Calculated properties

formula, space group, theory, result
SrEuTi2O6, Fm-3m, PBEsol, mass density 6.098 g/cc; average nearest-neighbour interatomic distance 2.104 angstrom; a 7.774 angstrom; mean Sr–neighbor distance (12 nearest neighbors) 2.748 angstrom; mean Eu–neighbor distance (12 nearest neighbors) 2.748 angstrom
Ag6BiSbSe6, R3, PBE, mass density 6.671 g/cc; average nearest-neighbour interatomic distance 2.614 angstrom; a 11.84 angstrom; c lattice constant 8.928 angstrom; mean Sb–neighbor distance (3 nearest neighbors) 2.633 angstrom; mean Bi–neighbor distance (3 nearest neighbors) 2.762 angstrom